{"compound": "AgSbSn", "space_group": "I4mm", "method": "DFT (LDA)", "mean density of states in a window of roughly ±0.2 eV centred on EF [states/eV per atom]": 0.419}
{"compound": "Lu₂AgC", "space_group": "R3̄m", "method": "AM05", "mean density of states in a window of roughly ±0.2 eV centred on EF [states/eV per atom]": 0.834, "⟨vF⟩ [10⁵ m/s]": 3.350}
{"compound": "YAgAs", "space_group": "P63/mmc", "system": "on the lattice of YPdAs", "method": "DFT (r2SCAN)", "mean density of states in a window of roughly ±0.2 eV centred on EF [states/eV per atom]": 0.585, "orientationally averaged unscreened plasma frequency [eV]": 3.955, "intraband plasma energy for polarisation parallel to the basal plane [eV]": 3.679, "bare c-axis plasma frequency ωp,c [eV]": 4.455, "(ρλ)_avg over directions [10⁻¹⁶ Ω m²]": 14.37, "in-plane ρλ product [10⁻¹⁶ Ω m²]": 17.39}
{"compound": "NiCuTe", "space_group": "F-43m", "method": "r²SCAN+SOC", "mean density of states in a window of roughly ±0.2 eV centred on EF [states/eV per atom]": 0.521, "⟨vF⟩ [10⁵ m/s]": 5.875}
{"compound": "Au3Cu2In", "space_group": "P-6m2", "system": "on the lattice of Au3Ag2In", "method": "DFT (PBEsol)", "remark": "doubtful", "mean density of states in a window of roughly ±0.2 eV centred on EF [states/eV per atom]": 0.305}
{"compound": "Ti₆CSb₂", "space_group": "P6̄2m", "method": "WC", "mean density of states in a window of roughly ±0.2 eV centred on EF [states/eV per atom]": 0.980}
{"compound": "Dy₂CN₂O₂", "space_group": "P3̄m1", "method": "hybrid DFT (HSE06)", "mean density of states in a window of roughly ±0.2 eV centred on EF [states/eV per atom]": 0.897, "DOS spin polarization near EF [%]": -100, "largest atomic spin magnetic moment [μ_B]": 4.916}
{"compound": "ScIrNiIn", "space_group": "F4̄3m", "method": "DFT (PBEsol)", "mean density of states in a window of roughly ±0.2 eV centred on EF [states/eV per atom]": 0.598, "⟨vF⟩ [10⁵ m/s]": 4.712, "orientationally averaged unscreened plasma frequency [eV]": 5.232, "(ρλ)_avg over directions [10⁻¹⁶ Ω m²]": 9.972}
{"compound": "La2Au", "space_group": "Fm-3m", "method": "DFT (r2SCAN)", "mean density of states in a window of roughly ±0.2 eV centred on EF [states/eV per atom]": 1.575, "orientationally averaged unscreened plasma frequency [eV]": 4.500, "(ρλ)_avg over directions [10⁻¹⁶ Ω m²]": 10.34}
{"compound": "Mg₃Cu₃Ge", "space_group": "R3̄m", "method": "hybrid DFT (HSE06)", "mean density of states in a window of roughly ±0.2 eV centred on EF [states/eV per atom]": 0.276}
{"compound": "AgCuSn", "space_group": "P6̄m2", "system": "at the lattice parameters of AgCuGa", "method": "hybrid DFT (HSE06)", "mean density of states in a window of roughly ±0.2 eV centred on EF [states/eV per atom]": 0.171, "⟨vF⟩ [10⁵ m/s]": 11.73}
{"compound": "Ta₂Se₃", "space_group": "P2₁/m", "system": "biaxial ε∥ = -1.2%, (100) plane", "method": "DFT (PBEsol)", "mean density of states in a window of roughly ±0.2 eV centred on EF [states/eV per atom]": 0.357, "energy difference ΔE with respect to the unstrained lattice [meV per atom]": 3.434, "⟨σ∥⟩ (tension positive) [GPa]": -2.438}